## In-P bond breaking by H2O in the water-solvated In(OH)<sub>2</sub>(H<sub>2</sub>O)-PH<sub>2</sub> cluster model of InP, 1 further explicit water, in pure water, hydrolysis
ωB97M-V/SMD//B3LYP-D4 results
remark: this method missed its lab check; includes the metal's uptake of water; the metal may hold too few waters
electronic energy of the pre-reaction complex with respect to the separated reactants: -53.8 kJ/mol
electronic energy of the first transition state relative to the separated reactants (3 H transfers): 62.9 kJ/mol
electronic energy of the intermediate relative to the separated reactants (with the bond whole and no new group other than water on the metal): -3.8 kJ/mol
electronic energy of the indium–phosphorus bond cleavage transition state (TS2) referenced to the infinitely separated reactants: 10.7 kJ/mol
electronic energy of the product complex relative to the isolated reactants: 8.0 kJ/mol